Simulation summary

- OsAl (space group Pm-3m), dissolved Ti, rich limits set by the pure elements or spontaneous vacancies, ignoring other compounds: PBEsol on r²SCAN geometries (remark: the same calculation in r2SCAN missed its lab check; this route is in doubt) activation energy for Os-vacancy-mediated diffusion at equilibrium under Os-rich conditions, referenced to the most stable site 5.54 eV, equilibrium activation energy for diffusion by the Os vacancy mechanism, relative to its most stable site (Al-rich limit) 3.44 eV